Calculated properties

With HSE, we obtain for H2Mg2Te [P-3m1] a theoretical band gap of 1.52 eV. Calculations on CaH6IrLi [R3m] with HSE yield a theoretical band gap of 5.27 eV. With HSE, we obtain for FHfN [P4/nmm] a theoretical band gap of 3.72 eV. When O4SnW (P213) is measured, the band gap is 2.6 eV (β, cubic). With r2SCAN+rVV10, we obtain for cubic O4SnW a theoretical band gap of 3.84 eV. With HSE, we obtain for BaH2SSe [P-1] a theoretical band gap of 4.15 eV. Calculations on CaI3K [Cmcm] with DD-RSH-CAM with spin-orbit coupling yield a theoretical band gap of 5.66 eV. Calculations on Ba3O9SrTa2 [P6_3/m] with HSE yield a theoretical band gap of 5.69 eV. Calculations on ZrCoBi [F-43m] with HSE yield a theoretical band gap of 1.33 eV. Calculations on LiNO3 [R-3c] with HSE yield a theoretical band gap of 5.20 eV. Calculations on Sr2PbB6S12 [Cc] with HSE yield a theoretical band gap of 3.13 eV. Calculations on Mg2NaSn2 [P-3m1] with r²SCAN yield a theoretical band gap of 0.00 eV. With r2SCAN+rVV10, we obtain for BaClNSr [P2_1/m] a theoretical band gap of 1.59 eV. With r²SCAN, we obtain for F3Y [Cmcm] a theoretical band gap of 8.08 eV. Calculations on Br2CsCu [I-4m2] with r2SCAN+rVV10 yield a theoretical band gap of 2.19 eV. With HSE, we obtain for ilmenite-type ZnSiO3 [R-3] a theoretical band gap of 5.97 eV. When HfO4Ti (orthorhombic, Pbcn) is measured, the optical gap is 3.42 eV (film, annealed, indirect allowed transition, XPS Hf:Ti 0.38:0.62, optical absorption). With HSE, we obtain for HfO4Ti [P2/c] a theoretical band gap of 4.94 eV. Calculations on AlCNS2 [C2/m] with r2SCAN+rVV10 yield a theoretical band gap of 3.29 eV. Calculations on Na2MnSbCl [P4/nmm] with HSE yield a theoretical band gap of 1.40 eV. When LaPdSi3 (I4mm) is measured, the band gap is 0 eV (BaNiSn3 type, a metal, no gap). Calculations on LaPdSi3 [I4mm] with r²SCAN yield a theoretical band gap of 0.00 eV. Calculations on lambda-BLaO3 with HSE yield a theoretical band gap of 6.68 eV. In the lab, NaNbO3 (Pbcm) shows a band gap of 3.48 eV. With HSE, we obtain for rhombohedral NaNbO3 [R3c] a theoretical band gap of 4.28 eV. With r²SCAN, we obtain for AgZnPO4 [P21/c] a theoretical band gap of 2.26 eV. Calculations on Ba2CdWO6 [P-3m1] with HSE yield a theoretical band gap of 4.34 eV. As measured, Cl2Mg (R-3m) has a band gap of 9.2 eV. With HSE, we obtain for α-Cl2Mg a theoretical band gap of 6.89 eV.